{"formula": "Mn3FeS6", "sg": "#148", "xc": "r2SCAN+rVV10", "shear modulus [GPa]": 38, "Young's modulus [GPa]": 94}
{"formula": "Bi2O2(TeO3)", "sg": "Aem2", "xc": "r2SCAN+D4", "exfoliation energy [meV/Å²]": 35.4}
{"formula": "Sc5Ti3N8", "sg": "#166", "xc": "r²SCAN", "bulk modulus [GPa]": 243}
{"formula": "K2PtIn", "sg": "#129", "xc": "r²SCAN", "calculated band gap [eV]": 0.00}
{"formula": "KLiZnP2O7", "sg": "#14", "xc": "HSE", "calculated band gap [eV]": 6.46}
{"formula": "Sr2P2Se6", "sg": "#14", "case": "(011) face", "xc": "r²SCAN", "surface energy [J/m²]": 0.25}
{"formula": "AgSn2Se3", "sg": "C2/m", "xc": "r2SCAN+rVV10", "net magnetic moment [μB per atom]": 0.00}
{"formula": "Fe4Co", "sg": "I4/mmm", "xc": "r2SCAN+rVV10", "formation energy [eV per atom]": -0.11}
{"formula": "Sb4As2Se3", "sg": "#164", "xc": "rev-vdW-DF2", "density [g/cm³]": 6.18, "energy above competing phases [meV/atom]": 38, "states at Fermi level [per eV per atom]": 0.01}
{"formula": "Hf4MnZn3", "sg": "P4/mmm", "xc": "r²SCAN", "density [g/cm³]": 11.70, "energy above competing phases [meV/atom]": 16, "cohesive energy [eV/atom]": 4.38, "states at Fermi level [per eV per atom]": 0.36}
{"formula": "Cu2C3S3", "sg": "#2", "xc": "r2SCAN+rVV10", "density [g/cm³]": 3.75, "energy above competing phases [meV/atom]": 182, "cohesive energy [eV/atom]": 5.05, "states at Fermi level [per eV per atom]": 0.14}
{"formula": "SrGa2As2O7", "sg": "#155", "xc": "HSE06+D3", "volume [Å³ per atom]": 15.8}
{"formula": "Ca2OsAl3", "sg": "#194", "xc": "r²SCAN", "formation energy [eV per atom]": -0.41}
{"formula": "Ho2Ge2O7", "sg": "P41212", "xc": "HSE", "remark": "4f levels left out", "calculated band gap [eV]": 5.77}
{"formula": "KBaBiWO6", "sg": "#216", "case": "(100) face, against: GaAs", "xc": "band alignment (HSE06, as a correction to r2SCAN+rVV10)", "remark": "about 1.9 eV more on a face of like energy; a learned potential puts a cut that couldn't be used 0.07 J/m² lower; the crystal distorts in a learned potential", "barrier for holes from GaAs by HSE06 [eV]": -1.29, "limiting barrier from GaAs by HSE06 [eV]": -1.29}
{"formula": "Mg3RhIn", "sg": "Cmcm", "case": "(011) surface", "xc": "r²SCAN", "work function [eV]": 3.44}